When a freestanding Hf0.5Zr0.5O2 membrane with (001) faces and 2 cation layers, derived from the monoclinic P21/c polymorph (Hf and Zr in alternate planes, with 2 × (O replaced by 2 F) on each face per 27 Å² cell) is calculated with r²SCAN+rVV10 (remark: the same calculation in HSE06 missed its lab check; the k-mesh can miss a band edge), the E_vac − E_VBM(bulk) on the side with the higher vacuum level is 9.80 eV and the E_vac − E_VBM(bulk) on the side with the lower vacuum level is 9.69 eV.
We ran HSE06 on r²SCAN geometries on an O atom (bonded to 1 In and 3 Zn; 3.06 Å from the defect) at interstitial H (charge -1; as a hydroxyl; nearest metals Zn at 2.1 Å, Ga at 2.3 Å, Ga at 2.5 Å, In at 2.9 Å and In at 3.2 Å) in amorphous InGaZnO4 cooled from the melt at 270 K/ps (remark: such values missed their lab check; a learned potential made the glass; metals trap two of the electrons, and in HSE06 such forms are almost never as stable as charge +1; includes a lasting rearrangement of the glass) and found that its ¹⁷O C_Q is 2.23 MHz.
When an F atom (in C4F6; bonded to C; F-C 1.30 Å; one of 2 alike) of reacted octafluorocyclobutane (split into C4F6 (on Ti) and 2 × F (on Ti)) on clean TiN(100) surface (coverage 0.86 per nm²) is calculated with RPBE ΔSCF on r²SCAN+rVV10 geometries (remark: not checked against measurements; other products may be lower; a charge-transfer final state, so the main line may lie higher), the F 1s core-electron binding energy shift (ΔCEBE) relative to F bound to C in an isolated C4F8 molecule once the adsorbate-free substrate's work function is added is -2.82 eV.
We ran r²SCAN-D4//ωB97X-D3(BJ) on the gas-phase dissociative ionization e⁻ + SiCpH2 → SiH2 + Cp⁺ + 2 e⁻ (remark: not checked against measurements) and found that its thermodynamic energy threshold E_thr at 0 K is 10.45 eV.